DFT results

## TiWC2 in P63/mmc
r2SCAN results
cell volume per atom: 10 Å^3/atom

## Co5Ir2Pd8 in I4/m
r2SCAN results
cell volume per atom: 14 Å^3/atom